Task: estimate the ωB97M-V/C-PCM//B3LYP-D4 result for aqueous-phase Si–C scission by H₃PO₄ in the Si(OH)₃-CH₂SiH₃ cluster model of SiC or SiCO (3 additional explicit water molecules, 1 M etchant, dissociative pathway) (remark: this method missed its lab check).
Answer: activation free energy at 25 °C (largest rise from the reactants or any earlier minimum) 147.7 kJ mol⁻¹ and log10 of the reaction rate per bond in 1/s from the Eyring equation at 25 °C with 1 M etchant -13.1